[HSE06 hybrid DFT] gallium nitride, Al at the Ga position neighboring Li at the Ga position, charge -1, spin 1/2, about C1 symmetry, nucleus: Ga with 4 N at 1.93 to 1.96 Å, 1.94 Å from the atom with the most spin, the higher in isotropic coupling's size of 2 such (remark: the isotropic part lacks core polarization): A_iso(⁶⁹Ga) = -93.3 MHz, anisotropic part (A∥ − a_iso)/2 of the ⁶⁹Ga hyperfine interaction = 0.37 MHz
[r2SCAN on HSE06 geometries] beta-gallium oxide (C2/m), Re at the Ga position, charge +3, spin 1/2, on the Ga site with 6 O at a mean 2.00 Å, about Cs symmetry, nucleus: Ga with 4 O at 1.81 to 1.94 Å, 3.53 Å from the atom with the most spin, mean of 2 alike (remark: the isotropic part lacks core polarization; in a test radical the isotropic part was over 25% off the all-electron value): A_iso(⁶⁹Ga) = 12.1 MHz, anisotropic part (A∥ − a_iso)/2 of the ⁶⁹Ga hyperfine interaction = 1.03 MHz
[r2SCAN on HSE06 geometries] zinc-blende GaAs (F-43m), B on Ga's site next to Ga on As's site, charge -1, spin 1/2, about Cs symmetry, nucleus: Ga with 4 As at 2.46 to 2.47 Å, 6.21 Å from the atom with the most spin, mean of 2 alike (remark: the isotropic part lacks core polarization; in a test radical the isotropic part was over 25% off the all-electron value): A_iso(⁶⁹Ga) = 52.4 MHz, anisotropic part (A∥ − a_iso)/2 of the ⁶⁹Ga hyperfine interaction = 7.57 MHz